Simulation summary

An added O atom (bonded to 1 O at 1.47 Å, 2 Zn at 2.06 to 2.13 Å and 1 Hf at 2.17 Å; 0.4 Å into the amorphous In3GaZn2O8 from the interface) at interstitial O (charge 0; 0.4 Å into the amorphous In3GaZn2O8 from the interface) in a stack of amorphous HfO2 on amorphous In3GaZn2O8 was studied in HSE06 ΔSCF (remark: atoms' shifts narrowly missed their lab check; one small model of the interface), where its O 1s XPS peak shift toward higher binding energy from the average position inside the amorphous In₃GaZn₂O₈ before the defect is introduced equals 1.94 eV.